First-principles data

GLLB-SC run on (10-10)-oriented wurtzite zinc(II) oxide surface [P6_3mc, hexagonal], t_film = 5.7 Å finished: calculated band gap Eg = 3.06 eV; vs experimental value: bulk ZnO (P63mc): band gap 3.2 eV (300 K)
GLLB-SC run on MgCdCl4 [P2/c] finished: calculated minimum direct band gap = 6.582 eV